Simulation summary

* Pb2HfNbO6 in P4/mmm, +1% uniaxial strain along [001]: DFT (PBEsol) cell length a 4.069 angstrom, lattice constant c 8.251 angstrom, density ρ 9.504 g cm⁻³, mean nearest-neighbour distance 2.200 angstrom, minimum distance from O to its nearest neighbors 2.024 angstrom, largest O–ligand distance in the first coordination shell 2.101 angstrom
* CdZn5O6 in P3m1: DFT (PBE) (remark: doubtful: the gap is so narrow that the bands may be inverted) average electron effective mass 0.08 m_e
* RuCo in P3m1: DFT (PBEsol) magnetic moment per atom 0.7 μB per atom
* NbWS3Se in P3m1, -2.4% biaxial strain in the (0001) plane, other dimensions held: GFN1-xTB (tight binding) density of states within about 0.2 eV of the Fermi energy 0.738 states/eV per atom, total energy per atom referenced to zero strain 11.54 meV per atom, average in-plane normal stress (+ tensile, − compressive) -4.914 GPa